Simulation summary

According to HSE06, substitutional Mn on the In site (Mn(In)) in c-indium sesquioxide (charge +1, spin 3/2, on the In site with 6 O at a mean 2.18 Å, about S6 symmetry, nucleus: In with 6 O at 2.11 to 2.22 Å, 3.82 Å from the atom with the most spin, mean of 6 alike) has a NQCC of ¹¹⁵In of -137 MHz, an asymmetry of the EFG tensor of 0.48, an atomic spin population (Voronoi partitioning) of 0.001 electrons, a s contribution to the site's PAW-sphere spin magnetisation of 0.001 electrons, a local p-channel spin population (PAW-sphere projection) of 0.001 electrons and a Nd↑ − Nd↓ in the atom's PAW sphere of -0.001 electrons.
According to HSE06, a pair made of substitutional Hf on the In site and a vacant Ga site (Hf(In)–Va(Ga)) in indium gallium zinc oxide (space group #10) (Ga and Zn ordered in rows, charge -1, spin 1/2, on the In site with 6 O at a mean 2.19 Å, about C1 symmetry, nucleus: In with 6 O at 2.13 to 2.22 Å, 4.87 Å from the atom with the most spin) has a NQCC of ¹¹⁵In of 180 MHz, an asymmetry of the EFG tensor of 0.45 and an atomic spin population (Voronoi partitioning) of 0.000 electrons.